Simulation summary

Rb2BaSnI6 [R3]; SG4 (remark: doubtful); hole conductivity effective mass (directional harmonic mean) 1.222 m₀
Pb2Hg4Se3S3 [P1]; LDA; hole conductivity effective mass (directional harmonic mean) 0.903 m₀
Pb2ZnSe2Te [P-3m1], on the lattice of Pb2CdSe2Te; PET-MAD-S 1.6 (machine-learned potential) (remark: without LO-TO splitting); highest-frequency Γ mode without LO–TO splitting 148 cm⁻¹
SiC [P-6m2], -2% uniaxial strain along [0001]; HSE12; calculated E_g (direct) 3.023 eV [experimental value: unstrained SiC (3C, F-43m): smallest direct gap 6.0 eV (298 K)]
WZr3Si3Ge [Pm]; PBEsol; density of states within about 0.2 eV of the Fermi energy 0.540 states/eV per atom; Hill shear modulus 80.87 GPa; polycrystalline Young's modulus (Hill) 208.1 GPa; Poisson's ratio ν_H in the Hill approximation 0.287; longitudinal wave velocity of the polycrystalline aggregate 5.930 km/s; polycrystalline shear wave velocity 3.242 km/s
WO3 [P4/nmm], +1.5% shear strain between [001] and [110]; AM05; E(ε) − E(0) 0.573 meV/atom; shearing stress 0.875 GPa
CsRbBr2F2 [I4mm]; PET-MAD-S 1.6 (machine-learned potential); Hill shear modulus 8.22 GPa; polycrystalline Young's modulus (Hill) 21.84 GPa; elastic modulus C11 29.08 GPa; elastic modulus C12 13.90 GPa; elastic modulus C13 13.15 GPa; elastic modulus C33 60.18 GPa
Cu3Zr2TiN6 [C2/m]; r2SCAN; avg. NN distance at the Cu site (6 neighbors) 2.318 angstrom